Computed values

1. tungsten(IV) sulfide (space group #164): LDA density of states within about 0.2 eV of the Fermi energy 0.366 states/eV per atom, average Fermi velocity 4.578 10⁵ m/s
2. AlZn (space group #221): WC density of states within about 0.2 eV of the Fermi energy 0.359 states/eV per atom, average Fermi velocity 16.71 10⁵ m/s
3. ZrW2MoN4 (space group P3m1), +1% uniaxial strain along [11-20]: r²SCAN density of states within about 0.2 eV of the Fermi energy 0.356 states/eV per atom, total energy per atom referenced to zero strain 1.468 meV/atom, σ (uniaxial, tension positive) 4.476 GPa
4. SbTe₄Y (space group #187), on the lattice of BiSbTe4: PBE+D3(BJ) density of states within about 0.2 eV of the Fermi energy 0.758 states/eV per atom
5. NbTaRuCo5 (space group Pmm2), at 2.5 GPa: r²SCAN density of states within about 0.2 eV of the Fermi energy 0.787 states/eV per atom
6. SnGe (space group R3m), +1% biaxial strain in the (0001) plane: PBEsol density of states within about 0.2 eV of the Fermi energy 0.169 states/eV per atom, avg. in-plane stress (+ = tension) 0.922 GPa
7. HfI₂P₂Sn (space group #6): PBEsol density of states within about 0.2 eV of the Fermi energy 0.328 states/eV per atom
8. N₅NbTiW₃ (space group #156), on the lattice of NbW3CrN5: r²SCAN density of states within about 0.2 eV of the Fermi energy 0.424 states/eV per atom